First-principles data

ZnMoF₅ in #15 | r2SCAN+U (remark: elastically unstable) | elastic constant C11 113 GPa | elastic constant C12 25.9 GPa | elastic constant C13 68.2 GPa | elastic constant C22 106 GPa | elastic constant C23 37.2 GPa | elastic constant C33 113 GPa